DFT results

a 6-layer stack of WSe2 in AbA BcB CaC AbA BcB AbA stacking, sites lettered from the bottom, anions in capitals by r2SCAN+rVV10 (remark: not checked against measurements) => Γ-point valence band edge referenced to the upper vacuum level -5.056 eV, layer 1 character of the valence-band maximum (bottom layer = 1) 0.00 %, layer 2 character of the valence-band maximum (bottom layer = 1) 2 %, layer 3 character of the valence-band maximum (bottom layer = 1) 12 %, layer 4 character of the valence-band maximum (bottom layer = 1) 35 %, layer 5 character of the valence-band maximum (bottom layer = 1) 40 %